Task: estimate the LAK result for tetragonal Nb4BaO6 (P4/mmm) (structure optimized with r2SCAN).
Answer: average Fermi velocity 5.22 ×10⁵ m/s

Q: What does HSE06 hybrid DFT give for Mg2Cu3Si (P63/mmc) (r2SCAN structure)?
A: The average Fermi velocity is 10.1 ×10⁵ m/s.